Task: estimate the r2SCAN+rVV10 result for one Ni atom adsorbed on the Ir(111) slab with an applied equibiaxial tensile strain of 1.5% (remark: functionals disagree on its spin).
Answer: nearest-neighbor Ir distance at the lowest-energy site 2.41 Å, height above the topmost atom of the clean surface at the most stable adsorption site 1.76 Å, atoms-in-molecules (AIM) charge at the lowest-energy site 0.34 e, abs(μ_spin) on the adatom (Hirshfeld, lowest site) 1.04 μB and E_hcp − E_fcc -0.064 eV